compound, system, theory, remark, "log10 of the first-order rate constant for reaction of the adsorbed species, in s⁻¹, at 250 °C"
"methylated a-SiO2 representing SiOCH, with surface densities of 2.8 nm⁻² for Si-CH3 and 1.4 nm⁻² for OH", "reaction O-H* + HfCl4 → O-HfCl3* + HCl at a full inhibitor layer of butylphosphonic acid (bound by BuPO3H2 + OH* → PC4H10O3* + H2O; 0.7 per nm²), 10 Pa gas pressure, 1.45 nm² cell", transition-state theory on ωB97M-V//r²SCAN+rVV10, not checked against measurements; one patch of a glass that a learned potential made; the slab may have a lower form; with estimated vibrations, -6.5